First-principles data

According to rev-vdW-DF2 on r2SCAN+rVV10 geometries, the reaction Ge-O + HBr → Ge-Br + H-O of one molecule with one Ge-O bond in GeO2 with an amorphous structure (attack on Ge bonded to 4 O, cleaving one typical 1.76 Å bond to O that bridges 2 Ge at 116°) (remark: not checked against measurements; a learned potential made the glass) has an energy of the molecule beside the bond before it reacts (relative to the free gas and the empty glass) of 0.08 eV. At the PBE0-D3(BJ)//ωB97X-D3(BJ) level, the product complex of the gas-phase abstraction GaF3 + GeH3 → GaF2 + GeH3F (doublet) (remark: not checked against measurements) shows an enthalpy at 298 K relative to the separated reactants of -77.7 kJ/mol.